First-principles data

crystal; functional; electron injection barrier [eV]
Cu(001)/TiO2(110) (brookite type) interface; r2SCAN+rVV10 with HSE06 band edges; 0.38